Computed values

a-SiO2 with a surface OH coverage of 4.1 per nm², reaction O-H* + Hf(NEtMe)4 → O-Hf(NEtMe)3* + HNEtMe (Hf(NEtMe)4 = tetrakis(ethylmethylamido)hafnium) at a full inhibitor layer of acetic acid (bound by AcOH + OH* → C2H3O2* + H2O; 3.4 per nm²), less one molecule per cell,, 1.45 nm² cell | optB88-vdW//r2SCAN+rVV10 (remark: not checked against measurements; from a constrained structure, not a true saddle; one patch of a glass that a learned potential made; the slab has a lower form) | transition-state energy referenced to the reactants at infinite separation -1.22 eV | reaction barrier from the adsorbed state 0.00 eV